Simulation summary

bond scission in Mo(PF3)4* to give Mo(PF3)3* and PF3* on a β-Mo2N(001) slab terminated by Mo and N atoms was studied in r²SCAN+rVV10//rev-vdW-DF2 (remark: this method puts whole depositions too far uphill), where its ΔE_rxn (species adsorbed separately) equals 0.03 eV.
SiH2Cl2(ads) → SiH2Cl(ads) + Cl(ads) on Si-terminated tetragonal WSi2(112), N(CH3)2-precovered at 4.0 nm⁻² (simulation cell of 1.24 nm² in the surface plane) was studied in rev-vdW-DF2 (remark: not checked against measurements), where its ΔE_rxn (species adsorbed separately) equals -0.76 eV.